Simulation summary

Task: estimate the r2SCAN meta-GGA result for ScAlO3 (R32) (remark: doubtful).
Answer: reciprocal of the direction-averaged inverse hole effective mass 1.760 mₑ

Task: estimate the PBE+D3(BJ) result for rhombohedral InSbTe3 (No. 160) (ε_[11-20] = +1%, uniaxial).
Answer: unit-cell parameter a 4.280 angstrom, lattice parameter c 29.01 angstrom, ρ_calc 6.662 g cm⁻³, average nearest-neighbor distance 2.981 angstrom, minimum distance from In to its nearest neighbors 2.912 angstrom and largest In–ligand distance in the first coordination shell 3.120 angstrom